Q: What does r²SCAN+rVV10 give for C14H18I2N2 (P2_1/c, #14)?
A: The average volume per atom is 11 Å^3/atom.